Calculations on ZnTiCTe (R3m) with PBE yield a volume of 20 Å³/atom.

Calculations on BaNi2Sn2 (P21/m) with PBE yield a volume of 22 Å³/atom.